Calculated properties

We ran DFT (r2SCAN) on tetragonal TaGe2 (tantalum germanide) (space group P4/nmm, no. 129) and found that its electronic density of states near the Fermi level (within about 0.2 eV) is 0.353 states/eV per atom, its intraband plasma frequency ω_p (isotropic average) is 4.338 eV, its basal-plane Drude plasma energy ħω_p is 5.001 eV, its ω_p ∥ c is 2.535 eV, its product of resistivity and electron mean free path, averaged over directions is 16.12 10⁻¹⁶ Ω m² and its basal-plane resistivity scaling figure of merit (ρ_0λ) is 12.02 10⁻¹⁶ Ω m². When monoclinic Ag2Cu3 intermetallic (space group C2/m, no. 12) is calculated with hybrid DFT (HSE06), the electronic density of states near the Fermi level (within about 0.2 eV) is 0.226 states/eV per atom.